compound & space group & functional & theoretical band gap [eV] \\
\hline
Rb2KMnO4 & Imm2 & hybrid DFT (HSE06) & 3.60 \\